We ran PBE on AlGaNa2S4 in Pc and found that its net magnetic moment μ is 0.00 μ_B/atom.
We ran r2SCAN+rVV10 on K3Au4Te4 in P-6m2 (no spin) and found that its modulus of rigidity is 12.3 GPa and its elastic modulus (E) is 32.6 GPa.